Simulation summary

[DFT (LDA)] Rb2LiVS4 (010) (space group Fddd), d_slab = 6.5 Å: electron affinity = 3.24 eV
[r2SCAN+rVV10] c-Hf3N4, substitutional Ti impurity at the Hf site, on 1 of 12 sublattice sites: calculated widest gap near the Fermi level = 1.123 eV, calculated gap between filled and empty levels = 1.123 eV; vs expt.: undoped Hf3N4 (cubic Th3P4 type, I-43d): band gap 1.8 eV (nearly direct; spectroscopy combined with theory, soft X-ray spectroscopy)
[DFT-HSE06] cinnabar CdTe (space group P3121), substitutional Bi impurity at the Te site, on 1 of 12 sublattice sites: calculated widest gap near the Fermi level = 0.660 eV, calculated gap between filled and empty levels = 0.000 eV; vs expt.: undoped CdTe (sphalerite, F-43m): band gap 1.5 eV (at Γ)
[SevenNet-0 (machine-learned potential)] Hf6CuZn5 (space group C2/m), neutral missing Zn atom (site 3 of 3), pure-element reservoirs, 24-atom supercell: defect formation energy = 1.65 eV
[PET-OMat-S (machine-learned potential)] Au3NbTe4 (space group P-43m), substitutional Mg impurity at the Au site, on 1 of 12 sublattice sites: substitution energy = -0.76 eV
[DFT-r2SCAN] Ge3SSeTe (space group P1), neutral Li in an interstitial position, 36 atoms/cell: calculated widest gap near the Fermi level = 0.690 eV, calculated gap between filled and empty levels = 0.000 eV
[HSEsol] HfVO4 (space group I41md): largest spin moment on one atom = 0.984 μB
[DFT-r2SCAN] RuCo2Ni3Al6 (space group I4mm), neutral missing Ni atom (site 2 of 3), 24 atoms/cell: mean outward shift of the defect site's first shell of neighbours = -0.009 Å, largest shift of a host atom = 0.044 Å